DFT results

polar orthorhombic (Pca21) Hf0.5Zr0.5O2 with Mn on 3.12% of the cation sites and compensating vacancies on 1.56% of the O sites, cell relaxed to zero stress, single Zr16Hf15MnO63 SQS, lowest-energy polarization inversion path found with no imposed uniformity, 32 f.u. | GGA-PBEsol (remark: not checked against measurements) | switching barrier Eb: 45.3 meV per formula unit
polar orthorhombic (Pca21) ZrO2 with Sc on 6.25% of the cation sites and compensating vacancies on 1.56% of the O sites, (001) film, in-plane biaxial strain +1%, a single quasi-random Zr30Sc2O63 configuration, best (lowest) unconstrained path found for reversing P in 32 f.u. | r2SCAN+rVV10 (remark: not checked against measurements; the path passes a structure below both polar states) | switching barrier Eb: 26.1 meV per formula unit
polar orthorhombic (Pca21) ZrO2 with Mg on 3.12% of the cation sites and compensating vacancies on 1.56% of the O sites, (111) film, +1% biaxial strain, Zr31MgO63 SQS cell, homogeneous polarization switching via the tetragonal phase | HSE06 on r2SCAN+rVV10 geometries (remark: not checked against measurements) | switching barrier Eb: 26.4 meV per formula unit
polar orthorhombic (Pca21) HfO2 with Mg on 3.12% of the cation sites and compensating vacancies on 1.56% of the O sites, (111) film at 0% biaxial strain, one quasi-random Hf31MgO63 cell, uniform polarization reversal with the polar and spacer layers swapping roles | HSE06 on r2SCAN+rVV10 geometries (remark: not checked against measurements; may be too low, as this method's own top may lie elsewhere; another path to the same state is lower) | switching barrier Eb: 55.4 meV per formula unit
polar orthorhombic (Pca21) HfO2 with In on 6.25% of the cation sites and compensating vacancies on 1.56% of the O sites, cell relaxed to zero stress, single Hf30In2O63 SQS, lowest-energy polarization inversion path found with no imposed uniformity, 32 f.u. | r2SCAN meta-GGA (remark: not checked against measurements) | switching barrier Eb: 57.1 meV per formula unit
w-ZnO:Mg with Mg at 8.33% of cation sites, cell relaxed to zero stress, single Zn44Mg4O48 SQS, lowest-energy polarization inversion path found with no imposed uniformity, 48 f.u. | HSE06 on r2SCAN+rVV10 geometries (remark: not checked against measurements) | switching barrier Eb: 51.9 meV per formula unit
w-Al0.75Sc0.25N:La with La at 16.7% of cation sites, (0001) film, in-plane biaxial strain -3%, a single quasi-random Al28Sc12La8N48 configuration, best (lowest) unconstrained path found for reversing P in 48 f.u. | DFT-LDA (remark: not checked against measurements; the path passes a structure below both polar states; the saddle is unconfirmed) | switching barrier Eb: 19.8 meV per formula unit
HfO2 (polar orthorhombic, No. 29) doped with Ga and Nb on 12.5% and 12.5% of the cation sites respectively, 0 GPa, one Hf24Ga4Nb4O64 quasirandom supercell, spatially uniform +P to −P switching, cross-plane oxygen motion through Pbcm | HSE06 on r2SCAN+rVV10 geometries (remark: not checked against measurements) | switching barrier Eb: 173.6 meV per formula unit